First-principles data

Within MACE-MPA-0 (machine-learned potential), TiNbNiSi3 (Amm2) is found to have a volume of 14.2 Å³/atom.
Within MACE-MPA-0 (machine-learned potential), Nb3Pd4 (I4/mmm) (remark: without LO-TO splitting) is found to have a highest zone-center phonon frequency of 182 cm-1.
Within DFT-r2SCAN, IrSnTe4 (P2/m) is found to have a density of states within about 0.2 eV of the Fermi level of 0.345 states/eV per atom.
MnFe2Sn3 (Cmmm) was studied in DFT-PBEsol, where its formation energy equals -0.08 eV/atom.
Within GLLB-SC, CaK2Se2 (P-3m1) ((10-10)-plane biaxial strain: +1.6%) (remark: doubtful) is found to have a hole mass (harmonic mean over directions) of 3.239 m_e.
Within PET-MAD-S 1.6 (machine-learned potential), PtAgF6 (R-3) is found to have a shear modulus (Hill average) of 4.31 GPa, a Young's modulus (Hill average) of 12.39 GPa, an elastic constant C11 of 46.42 GPa, an elastic constant C12 of 23.36 GPa, an elastic constant C13 of 27.65 GPa and an elastic constant C33 of 51.77 GPa.
Within N12, AgCd2InS4 (Cm) is found to have a median energy of the optical transitions of 5.340 eV.
Within DFT-r2SCAN, CV2 (P-3m1) (-2% biaxial strain in the (11-20) plane) is found to have a mean Fermi velocity of 2.391 10⁵ m/s, an energy relative to the unstrained cell of 14.43 meV/atom and a mean in-plane stress, positive in tension of -11.14 GPa.